| formula | space group | system | method | energy given off on taking up H2 [eV per molecule] | mass that the first step takes up as H2 [%] |
|---|---|---|---|---|---|
| Cu3Ru4O12 | Im-3 | species: H2 | DFT-r2SCAN | 2.72 | 0.26 |